First-principles data

| Compound | Case | Functional | Remark | C 1s BE (vs. E_vac of the adsorbate-free surface, one-point calibration to experiment) [eV] |
|---|---|---|---|---|
| amorphous InGaZnO4 with 6.9 OH groups/nm² | C atom (bonded to 3 H and N; C-N 1.47 Å; one of 5 alike) of intact adsorbed ZrCp(NMe2)3, adsorbed at an areal density of 0.86/nm² | HSE06 ΔSCF on r2SCAN+rVV10 geometries | its lab check passed, but had no case like this; one small patch, and a learned potential made the glass; the surface is metastable, as it has a lower form; at best metastable, as a reacted form is lower | 290.50 |